DFT results

## beta-trisilicon tetranitride, Ge–P defect pair (GeSi–PSi), charge state +1
r²SCAN results
Bader charge of N (one atom 2.9 Å from the defect's centre): -2.25 e
Bader charge of N (one atom 3.0 Å from the defect's centre): -2.09 e
Bader charge of Si (mean over 2 atoms 3.6 Å from the defect's centre): 3.11 e
Bader charge of Si (mean over 2 atoms 3.9 Å from the defect's centre): 3.12 e
Bader charge of Si (one atom 4.2 Å from the defect's centre): 3.11 e
Bader charge of Si (one atom 4.4 Å from the defect's centre): 3.11 e